DFT results

[PET-MAD-S 1.6 (machine-learned potential)] Sn3S2Se (P-3m1, no. 164), +1% axial strain in the [11-20] direction: energy relative to the unstrained cell = 0.439 meV/atom, uniaxial stress, positive in tension = 0.559 GPa
[DFT (PBEsol)] face-centered cubic nickel: net magnetic moment = 0.6 μB per atom [experiment: saturation moment per atom = 0.6 μB (bulk)]
[HSE06@PBE] RbSrLaTeO6 (F-43m, no. 216), +1.6% equibiaxial strain in (111), other strain components zero (remark: doubtful: the cells may differ in a second way, such as a distortion that only some of them made, so their differences needn't come from the stated change): calculated band gap = 4.6 eV
[rigid-ion Morse (force field)] Ba2TiSnO6 (Pmm2, no. 25), (100) in-plane biaxial strain of -2.4% (remark: doubtful): energy relative to the unstrained cell = 13.76 meV/atom, mean in-plane stress, positive in tension = -7.140 GPa
[r2SCAN meta-GGA] rhombohedral germanium telluride, P = 1 GPa: calculated band gap = 0.5 eV [experiment: GeTe (R3m) at ambient pressure: optical gap = 0.5 eV]
[PET-OMat-S (machine-learned potential)] cubic Mn3Ga (Fm-3m, no. 225) (remark: not the ground state): bulk modulus = 149 GPa
[r2SCAN meta-GGA] InGaSe2 (P4/mmm, no. 123) (remark: without LO-TO splitting): highest zone-center phonon frequency = 155 cm⁻¹
[rev-vdW-DF2] Hf2TiS6 (C2/m, no. 12): volume = 21 Å³ per atom
[DFT-LDA] NbSi7C8 (P3m1, no. 156): formation energy = -0.1 eV per atom
[DFT (PBE)] rock-salt InAs (Fm-3m): elastic constant C44 = 15.36 GPa
[DFT-LDA] Mg2ZnO3 (I4/mmm, no. 139), under uniaxial strain of +1.6% in the [100] direction, other dimensions fixed (remark: without LO-TO splitting): highest zone-center phonon frequency = 569 cm⁻¹
[PBE+D3(BJ)] Mo4S3Se3Te2 (Pm, no. 6), (001) in-plane biaxial strain of -3%: lattice constant a = 5.498 Å, lattice constant b = 3.184 Å, lattice constant c = 12.94 Å, density = 7.130 g/cm³, mean distance to the nearest neighbour = 2.468 Å, shortest distance from Te to its first shell of neighbours = 2.693 Å
[r2SCAN meta-GGA] Ba2CaTi3O9 (P-3m1, no. 164): mean electron effective mass = 0.62 electron masses
[DFT (PBE)] MgBiSbSe4 (C2/m, no. 12), +2% axial strain in the [100] direction: lattice constant a = 13.74 Å, lattice constant b = 4.052 Å, lattice constant c = 15.89 Å, density = 5.586 g/cm³, mean distance to the nearest neighbour = 2.705 Å, shortest distance from Se to its first shell of neighbours = 2.635 Å
[GW (G₀W₀@PBE)] tetragonal silicon disulfide, (001) in-plane biaxial strain of -0.75%: calculated band gap = 4.0 eV
[PW91] bismuth antimonate (BiSbO4) (P-4m2, no. 115), P = 15 GPa: density of states within about 0.2 eV of the Fermi level = 0.145 states/eV per atom